Computed values

single Cu adatom on a 1.5% biaxially stretched Cu(100) surface by r²SCAN+rVV10 => distance to the nearest Cu atom (at its lowest site) 2.37 Å, height above the clean surface's outermost atom (at its lowest site) 1.51 Å, Bader charge (at its lowest site) -0.03 e, magnitude of its Hirshfeld spin moment (at its lowest site) 0.00 μB